DFT results

HSEsol run on InAl3P3Bi [P3m1] finished: atomic volume = 23.8 Å3/atom
MACE-MPA-0 (machine-learned potential) run on Zr5Hg [P4/mmm] finished: atomic volume = 22.8 Å3/atom
PET-OMat-S (machine-learned potential) run on Na2SnGeCl6 [R3, No. 146], uniaxially strained by -0.5% along [1-100] finished: atomic volume = 31.3 Å3/atom
MACE-MPA-0 (machine-learned potential) run on PdSe2F [C2221], +1% uniaxial strain along [100] finished: atomic volume = 20.1 Å3/atom
r²SCAN+rVV10 run on MoRuP [P-62m] finished: atomic volume = 13.5 Å3/atom
DFT-LDA run on Mo2RhNi [P4/mmm, No. 123] finished: atomic volume = 13.2 Å3/atom
r2SCAN meta-GGA run on RbCsSc2S4 [P-6m2, No. 187] finished: atomic volume = 25.1 Å3/atom
rVV10 run on SnCdSe2 [P63mc, No. 186] finished: atomic volume = 30.7 Å3/atom
r2SCAN meta-GGA run on W2TiSi2C5 [R3m], +3% uniaxial strain along [0001] finished: atomic volume = 12.1 Å3/atom
MACE-MPA-0 (machine-learned potential) run on Ni5Au [P4/mmm, No. 123] finished: atomic volume = 12.3 Å3/atom
HISS+SOC run on CdInSbS [Cm, No. 8] finished: atomic volume = 29.9 Å3/atom
r²SCAN+D4 run on BaMg2As2O8 [R-3, No. 148], pressure: 3 GPa finished: atomic volume = 12.2 Å3/atom